DFT results

r2SCAN+rVV10 run on Ba2P2Se6 (P21/c) finished: hydrostatic pressure coefficient of the energy gap = -17.1 meV/GPa, computed band-gap deformation potential dE_g/d ln V = 0.47 eV, computed volume deformation potential of the minimum direct band gap = -0.80 eV, B = 27.4 GPa
r2SCAN+rVV10 run on CsCuScTe3 (P21/m) finished: N(EF) = 0.35 per eV per atom
r2SCAN meta-GGA run on RbKNa2Te2 (P4mm) finished: band gap Eg neglecting spin-orbit coupling (r2SCAN) = 2.63 eV
r2SCAN meta-GGA run on Ca2Au3Zn4Sn (P-4m2) finished: ε2^inter(3 eV) = 6.6, ε2^inter(5 eV) = 5.7
r2SCAN+rVV10 run on KAuPTe3 (C2/m) finished: formation energy relative to the convex hull = 96 meV atom⁻¹, cohesion energy = 2.95 eV per atom, ρ = 5.50 g/cc, formation enthalpy with spin-orbit coupling = -0.306 eV per atom
r2SCAN meta-GGA run on La2CuGe3 (P-6m2) finished: ε2^inter(0.5 eV) = 29, ε2^inter(0.75 eV) = 28, ε2^inter(1 eV) = 27, ε2^inter(1.25 eV) = 27, ε2^inter(1.5 eV) = 22, ε2^inter(2 eV) = 23
r2SCAN meta-GGA run on ZrAu3Zn6 (P21/m) finished: Zr 4d orbital occupancy per atom = 3.5, band center ε_4d − EF of occupied Zr states = -2.10 eV, Au 5d orbital occupancy per atom = 9.7, band center ε_5d − EF of occupied Au states = -5.15 eV, Zn 3d orbital occupancy per atom = 10, band center ε_3d − EF of occupied Zn states = -7.68 eV
r2SCAN meta-GGA run on La2Au6Ga (P-3m1) finished: optical absorption per unit volume of a small spherical particle in water between 400 and 700 nm = 26 μm²/μm³, optical absorption per unit volume of a small spherical particle in water between 700 and 1350 nm = 4.7 μm²/μm³
r2SCAN+rVV10 run on C13H12N4O2 (P21/m) finished: ΔHf = -0.1 eV per atom
r2SCAN meta-GGA run on Ca2Pd6Zn9 (P6/mmm) finished: atomic volume = 18 Å^3/atom
r2SCAN meta-GGA run on In14SnSb (Amm2) finished: N(EF) including spin-orbit coupling = 0.44 per eV per atom
r2SCAN meta-GGA run on CaPt(BO3)2 (R-3) finished: elastic constant C15 = -11.2 GPa